DFT results

formula; symmetry; case; method; mean phonon thermal conductivity κ_ph at room temperature and 50 nm grain size from the Boltzmann transport equation with a machine-learned interatomic potential [W/(m·K)]
HfSrAs2; R-3m, #166; temperature: 300, grain: 50; Boltzmann equation in PET-MAD, on a structure that the potential relaxed and DFT didn't; 2.95